gas-phase dissociative ionization e⁻ + CrO2Et2 → Cr(O)Et2 + O⁺ + 2 e⁻ by ωB97M-V//ωB97X-D3(BJ) (remark: not checked against measurements; unsure, as CCSD(T) disagrees; the double hybrid and the other functionals disagree) → thermochemical threshold E_th(0 K) 18.64 eV
gas-phase dissociative ionization e⁻ + TeMe(NiPr2) → Te(NiPr2)⁺ + CH3 + 2 e⁻ by PBE0-D3(BJ)//ωB97X-D3(BJ) (remark: not checked against measurements; a ground state's spin is unsure) → thermochemical threshold E_th(0 K) 9.11 eV
gas-phase ion-pair formation e⁻ + PCl2(SMe) → PCl2⁻ + SMe⁺ (rearranged) + e⁻ by B2GP-PLYP-D3(BJ)//ωB97X-D3(BJ) (remark: not checked against measurements) → thermochemical threshold E_th(0 K) 8.99 eV
the gas-phase dissociative electron attachment e⁻ + Se(tBu)2 → Se(tBu) + tBu⁻ by B2GP-PLYP-D3(BJ)//ωB97X-D3(BJ) (remark: not checked against measurements) → thermochemical threshold E_th(0 K) 2.49 eV
gas-phase dissociative ionization e⁻ + Ge(dmae)2 → Ge(dmae)⁺ + dmae + 2 e⁻, dmae: 2-dimethylaminoethoxo by ωB97M-V//ωB97X-D3(BJ) (remark: not checked against measurements) → thermochemical threshold E_th(0 K) 9.38 eV
gas-phase ion-pair formation e⁻ + CoCp(NMe3) → CoCp⁻ + NMe3⁺ + e⁻ by PBE0-D3(BJ)//ωB97X-D3(BJ) (remark: not checked against measurements; a structure keeps a stray imaginary mode) → thermochemical threshold E_th(0 K) 8.13 eV
gas-phase ion-pair formation e⁻ + Mg(iPr)2 → Mg(iPr)⁻ + iPr⁺ + e⁻ by CCSD(T)//ωB97X-D3(BJ) (remark: not checked against measurements) → thermochemical threshold E_th(0 K) 8.59 eV
F atom elimination from CrOF₄ upon gas-phase electron capture to leave the CrOF₃⁻ anion by CCSD(T)//ωB97X-D3(BJ) (remark: not checked against measurements; some of this molecule's thresholds have a large triples correction) → thermochemical threshold E_th(0 K) -1.94 eV
gas-phase dissociative ionization e⁻ + AuMe(PMe3) → Au(PMe3)⁺ + CH3 + 2 e⁻ by CCSD(T)//ωB97X-D3(BJ) (remark: not checked against measurements) → thermochemical threshold E_th(0 K) 8.88 eV
gas-phase dissociative electron attachment e⁻ + Pt(CO)2(py) → Pt(CO)(py)⁻ + CO, py: pyridine by B2GP-PLYP-D3(BJ)//ωB97X-D3(BJ) (remark: not checked against measurements) → thermochemical threshold E_th(0 K) -0.09 eV
gas-phase dissociative electron attachment e⁻ + NbCl4(OSiMe3) → NbCl4⁻ + OSiMe3 by ωB97M-V//ωB97X-D3(BJ) (remark: not checked against measurements) → thermochemical threshold E_th(0 K) 1.27 eV
the gas-phase dissociative ionization e⁻ + InCl(OtBu) → InCl + OtBu⁺ (rearranged) + 2 e⁻ by CCSD(T)//ωB97X-D3(BJ) (remark: not checked against measurements) → thermochemical threshold E_th(0 K) 7.14 eV
gas-phase dissociative electron attachment e⁻ + Ti(C5Me5)H3 → Ti(C5Me5)H2 + H⁻ by B2GP-PLYP-D3(BJ)//ωB97X-D3(BJ) (remark: not checked against measurements) → thermochemical threshold E_th(0 K) 2.00 eV
gas-phase dissociative ionization e⁻ + Fe(dmbd)(CO)3 → Fe(dmbd)(CO)2 + CO⁺ + 2 e⁻, dmbd: 2,3-dimethylbutadiene by B2GP-PLYP-D3(BJ)//ωB97X-D3(BJ) (remark: not checked against measurements; the double hybrid and the other functionals disagree; a ground state's spin is unsure; spin-contaminated) → thermochemical threshold E_th(0 K) 17.63 eV
gas-phase ion-pair formation e⁻ + SiF3(NMe2) → SiF3⁻ + NMe2⁺ (rearranged) + e⁻ by r²SCAN-D4//ωB97X-D3(BJ) (remark: not checked against measurements) → thermochemical threshold E_th(0 K) 8.00 eV
the gas-phase dissociative electron attachment e⁻ + Mg(EtCp)(OH) → Mg(EtCp) + OH⁻ by B2GP-PLYP-D3(BJ)//ωB97X-D3(BJ) (remark: not checked against measurements) → thermochemical threshold E_th(0 K) 2.92 eV
gas-phase dissociative electron attachment e⁻ + Sc(OH)(OEt)2 → Sc(OEt)2 + OH⁻ by CCSD(T)//ωB97X-D3(BJ) (remark: not checked against measurements) → thermochemical threshold E_th(0 K) 3.71 eV
gas-phase dissociative ionization e⁻ + Nb(O)Et3 → Nb(O)Et2⁺ + C2H5 + 2 e⁻ by r²SCAN-D4//ωB97X-D3(BJ) (remark: not checked against measurements) → thermochemical threshold E_th(0 K) 8.86 eV
the gas-phase dissociative electron attachment e⁻ + Hf(NMe2)3(O2CH) → Hf(NMe2)2(O2CH) + NMe2⁻ by B2GP-PLYP-D3(BJ)//ωB97X-D3(BJ) (remark: not checked against measurements) → thermochemical threshold E_th(0 K) 3.83 eV
gas-phase dissociative ionization e⁻ + Cr(CO)5(NCMe) → Cr(CO)4(NCMe)⁺ + CO + 2 e⁻, NCMe: acetonitrile by PBE0-D3(BJ)//ωB97X-D3(BJ) (remark: not checked against measurements; the double hybrid and the other functionals disagree; a ground state's spin is unsure) → thermochemical threshold E_th(0 K) 8.35 eV
gas-phase dissociative ionization e⁻ + Mo(NtBu)F → MoF + NtBu⁺ (rearranged) + 2 e⁻ by CCSD(T)//ωB97X-D3(BJ) (remark: not checked against measurements; some of this molecule's thresholds have a large triples correction) → thermochemical threshold E_th(0 K) 11.30 eV
gas-phase dissociative ionization e⁻ + Te(tBu)Cl → TeCl⁺ + tBu + 2 e⁻ by r²SCAN-D4//ωB97X-D3(BJ) (remark: not checked against measurements) → thermochemical threshold E_th(0 K) 10.60 eV
gas-phase dissociative electron attachment e⁻ + La(NMe2)3 → La(NMe2)2⁻ + NMe2 by ωB97M-V//ωB97X-D3(BJ) (remark: not checked against measurements) → thermochemical threshold E_th(0 K) 2.87 eV
gas-phase dissociative ionization e⁻ + S(OH)(OtBu) → S(OtBu) + OH⁺ + 2 e⁻ by ωB97M-V//ωB97X-D3(BJ) (remark: not checked against measurements) → thermochemical threshold E_th(0 K) 16.10 eV